HSE06 gives Au in an interstitial position in hawleyite (CdS) a nearest-neighbor Au-S distance (charge state +1) of 2.29 angstrom.